Calculated properties

HSE06 with independent particles gives MgHgSi2P4 (space group I-4) (wavelength: 1550) an optical absorption coefficient at 1550 nm (HSE06 bands) of 0 per μm and an electronic contribution to the relative permittivity from HSE06 bands at the independent-particle level of 8.67.